Q: What does DFT-r2SCAN give for KSrZr2F11 (Immm)?
A: The formation energy is -3.99 eV/atom.